Simulation summary

## iridium rhodium zinc silicide IrRhZn4Si2, thin (11-20)-oriented layer, thickness ≈ 8 Å, Co substituted for the outermost Ir
PBEsol results
density of states within about 0.2 eV of the Fermi level: 0.360 states/eV per atom

## Heusler HfPd2Sn (Fm-3m, cubic), (110)-oriented surface, 11.5 Å thin film
optB86b-vdW results
density of states within about 0.2 eV of the Fermi level: 0.638 states/eV per atom